Calculated properties

* hexagonal PtLuP(11-20) surface in P-6m2, No. 187, 6.1 Å slab: r2SCAN+SOC electron work function 4.3 eV
* BaPt2As2 in I4/mmm, (100) surface, 6.7 Å film: vdW-DF3-opt2 (remark: doubtful: it includes the strain energy of another functional's geometry) specific surface energy 1.0 J m⁻²
* tetragonal NiMgSi in P4/nmm, No. 129: r2SCAN lattice parameter along the a axis 3.868 Å, lattice constant c 5.976 Å, ρ_calc 4.127 g/cm³, mean NN distance 2.455 Å, minimum atomic pair distance r_min 2.310 Å
* tetragonal GaIr4Y2Ge3 in P-4m2, No. 115, neutral V_Ir defect (site 3 of 3), 30-atom cell, μi = μi(pure element): HSE06 (remark: doubtful: it includes the strain energy of another functional's geometry) energy of formation 1.3 eV
* orthorhombic MoW2Ta in Pmmm, No. 47, neutral V_W defect (next to 4 Mo and 4 W), 32-atom host supercell: r2SCAN mean outward relaxation of the nearest neighbours around the defect -0.024 Å, maximum host-atom displacement 0.026 Å
* monoclinic HfPbK2Se4 in P2/m, No. 10, neutral V_Pb defect, 32-atom host supercell: HSE06 computed largest energy gap near the Fermi level 1.292 eV, computed E_gap (HOMO-LUMO) 0.117 eV
* rock salt MnN, F_N defect, on 1 of 16 sublattice sites: r2SCAN (remark: not the ground state) lattice parameter along the a axis 4.229 Å, mean dopant-site bond length (CN = 6) 2.228 Å, atomic volume change ΔΩ/Ω0 2.425 %
* Hf2ZrCN2 in Immm, (100) surface, 9.7 Å film: PET-OMat-S (machine-learned potential) specific surface energy 2.6 J m⁻²
* rhombohedral CrKTe2 in R-3m, No. 166: vdW-DF-cx maximum local spin moment 3.205 Bohr magnetons
* hexagonal GaAuTi4C2 in P-6m2, No. 187, neutral V_C defect, 32-atom host supercell: r2SCAN mean outward relaxation of the nearest neighbours around the defect 0.066 Å, maximum host-atom displacement 0.081 Å
* monoclinic InB5P3As3 in Cm, No. 8, neutral V_As defect (next to 4 B), 36-atom host supercell: v2-sregTM DOS within ~0.4 eV of EF 0.167 states/eV per atom
* c-BP, Bi_P defect, on 1 of 27 sublattice sites: SevenNet-l3i5 (machine-learned potential) substitution energy 3.3 eV
* SrMgAg in P4/nmm: PET-OMat-S (machine-learned potential) GH 13.89 GPa, isotropic Young's modulus in the Voigt–Reuss–Hill (VRH) scheme 35.66 GPa, elastic constant C11 40.38 GPa, elastic constant C12 19.60 GPa, elastic constant C13 21.28 GPa, elastic constant C33 42.49 GPa
* trigonal Ga2NiRh3(11-20) surface in P-3m1, No. 164, 8.4 Å slab: PBEsol net spin moment 0.1 Bohr magnetons per atom
* orthorhombic RhGe(001) surface in Pnma, No. 62, 6.5 Å slab: PBEsol electron work function 4.7 eV
* hexagonal RhHfAs(10-10) surface in P-62m, No. 189, 11.4 Å slab: r2SCAN specific surface energy 2.0 J m⁻²
* tetragonal Ir3VTi2(110) surface in P4/mmm, No. 123, 8.0 Å slab: PBEsol DOS within ~0.2 eV of EF 1.004 states/eV per atom
* tetragonal Zr2Sb(100) surface in I4/mmm, No. 139, 4.1 Å slab: PBEsol specific surface energy 1.7 J m⁻²
* Co2HfSi2 in I4/mmm, As substituting for Co, 1 in 10: r2SCAN lattice parameter along the a axis 3.702 Å, lattice constant c 9.718 Å, mean dopant-site bond length (CN = 4) 2.411 Å, atomic volume change ΔΩ/Ω0 1.942 %
* tetragonal ZnIr3V2 in P4/mmm, No. 123: r2SCAN+SOC DOS within ~0.4 eV of EF 0.831 states/eV per atom
* monoclinic Ru2Si(001) surface in C2/m, No. 12, 16.2 Å slab: r2SCAN+rVV10 DOS within ~0.2 eV of EF 0.651 states/eV per atom
* trigonal RuBaSbO6 in P312, No. 149: BLYP maximum local spin moment 1.796 Bohr magnetons
* YSc2N3 in P4/nmm, (001) surface, 13.8 Å film: vdW-DF-cx ionisation energy 2.9 eV
* PbCdI4 in C2/m, sheet, 2 layers: rVV10 ionisation energy 6.2 eV
* cubic BiAuAs(001) surface in P213, No. 198, 6.6 Å slab: PBEsol+D3(BJ) (remark: doubtful: it includes the strain energy of another functional's geometry) specific surface energy 1.1 J m⁻²
* rhombohedral TaLaBa2O6 in R-3, No. 148, Pt_Ta defect, on 1 of 4 sublattice sites: WC M_tot per cell 1 Bohr magnetons, maximum local spin moment 0.401 Bohr magnetons
* Cs2Cu2Cd2Se3S in Cm: r2SCAN+rVV10 formation energy per atom -0.8 eV per atom
* rhombohedral Ti8C5 in R-3m, No. 166, Ge_C defect (site 3 of 3), on 1 of 10 sublattice sites: LDA (remark: doubtful: the average over energy may be far from the value at the Fermi level itself, and can even change the other way) DOS within ~0.4 eV of EF 0.574 states/eV per atom
* orthorhombic Zn2Cd3Mg3O8 in Amm2, No. 38: HSE06 computed largest energy gap near the Fermi level 1.988 eV, computed E_gap (HOMO-LUMO) 1.988 eV
* monoclinic ReTl2Cl2Br4(110) surface in C2/m, No. 12, 5.7 Å slab: PET-OMat-S (machine-learned potential) (remark: not the ground state) specific surface energy 0.0 J m⁻²
* trigonal In2Cu2AgNi(11-20) surface in P3m1, No. 156, 8.8 Å slab: r2SCAN electron work function 4.4 eV
* monoclinic La2Cl5At in Pm, No. 6, neutral V_Cl defect (site 1 of 5), 32-atom host supercell: DD-RSH-CAM computed largest energy gap near the Fermi level 3.056 eV, computed E_gap (HOMO-LUMO) 1.864 eV, M_tot per cell 1 Bohr magnetons, maximum local spin moment 0.151 Bohr magnetons